Within LAK, B2CS (space group P3m1) is found to have a directionally averaged hole effective mass (harmonic mean) of 0.514 m0.
Within DFT (PBEsol), SiGe (space group Cm, #8) (shear strain of +1.5% between the [010] and [001] directions) is found to have a directionally averaged hole effective mass (harmonic mean) of 0.136 m0.
Within DFT (PBE), SnGeSi2O8 (space group C2, #5) (-1.2% biaxial strain parallel to (100)) (remark: doubtful) is found to have a directionally averaged hole effective mass (harmonic mean) of 3.402 m0.
Within DFT-LDA, Zr3N2O3 (space group Cmc21) is found to have a directionally averaged hole effective mass (harmonic mean) of 1.713 m0.
Within r2SCAN meta-GGA, AlSiGeNbO8 (space group I-4m2, #119) is found to have a directionally averaged hole effective mass (harmonic mean) of 2.323 m0.
Ag3Cu5O4 (space group Cm, #8) (+3% biaxial strain parallel to (001)) was studied in DFT (PBEsol) (remark: doubtful: the gap is so narrow that the bands may be inverted), where its directionally averaged hole effective mass (harmonic mean) equals 0.924 m0.
Within DFT-LDA, LaYGa2O6 (space group P4/mmm) is found to have a directionally averaged hole effective mass (harmonic mean) of 0.840 m0.
Within DFT (PBE), Cd5Se2Te3 (space group I-4m2, #119) (3 GPa) is found to have a directionally averaged hole effective mass (harmonic mean) of 0.153 m0.
Ti5SiN8 (space group F-43m, #216) (+2% biaxial strain parallel to (001)) was studied in DFT (PBEsol) (remark: doubtful: the gap is so narrow that the bands may be inverted), where its directionally averaged hole effective mass (harmonic mean) equals 0.534 m0.
Within SCAN, HfWO5 (space group C2) (+2.4% biaxial strain in the (100) plane) (remark: doubtful) is found to have a directionally averaged hole effective mass (harmonic mean) of 3.221 m0.
Within r2SCAN meta-GGA, InGaAlP3 (space group Cm, #8) (-1.6% biaxial strain parallel to (100)) is found to have a directionally averaged hole effective mass (harmonic mean) of 0.297 m0, a strain energy Es of 6.220 meV per atom and an avg. in-plane stress (+ = tension) of -2.812 GPa.
Within PBE+D3(BJ), LaNbN2Br2 (space group Pmm2, #25) (remark: doubtful) is found to have a directionally averaged hole effective mass (harmonic mean) of 0.934 m0.